{"formula": "hexagonal Co", "sg": "P63/mmc", "case": "substrate-free layer, 1.19 nm thick, parallel to the (0001) plane, thickness: 6 atomic layers, top-side adsorbate: ordered O at 9.6 atoms/nm², temperature: 300 K, transport direction: [11-20]", "xc": "GGA-PBEsol", "remark": "not checked against measurements; for the clean film: a lower magnetic state may have been missed", "ballistic conductance ratio G/G_clean (same crystallographic direction)": 0.725}